{"formula": "Sc5AsSe5", "sg": "C2/m, No. 12", "case": "(010) surface, 8.1 Å thick film", "xc": "DFT (PBEsol)", "calculated E_gap [eV]": 0.00}
{"formula": "Cd3STe2", "sg": "P3m1, No. 156", "case": "(11-20) surface, 6.6 Å thick film", "xc": "WC", "calculated direct band gap [eV]": 1.675}
{"formula": "Be2HgZnTe4", "sg": "P3m1, No. 156", "xc": "vdW-DF3-opt1", "calculated direct band gap [eV]": 0.658}
{"formula": "Mg2ZnSSe2", "sg": "Cmc2_1, No. 36", "case": "(100) surface, 6.2 Å thick film", "xc": "HSE06 hybrid DFT", "calculated direct band gap [eV]": 3.521}